1. H₂O adsorbed on α-cristobalite SiO₂(101) with 4.9 F per nm², molecular adsorption, coverage 0.61 nm⁻²: RPA@PBEsol//r2SCAN+rVV10 (remark: not checked against measurements) adsorption energy E_ads (negative = exothermic) -0.23 eV